First-principles data

[HSE06 ΔSCF on r²SCAN+rVV10 geometries] bare monoclinic ZrO2(-111), surface Zr atom (bonded to 5 O, and to C of the adsorbate; 0.9 Å below the adsorbate-free surface's top heavy atom) beside the adsorbed product of the step ZnEt* → Zn* + Et* (earlier: ZnEt2 dissociates at its bond to Et), coverage 0.75 per nm² (remark: its lab check passed, but had no case like this; its calibration, in a metal, may not carry over; the product may have lower forms; less sure for a transition metal in a compound): BE(Zr 3d5/2) relative to E_vac of the surface prior to adsorption (single-line experimental calibration) = 186.71 eV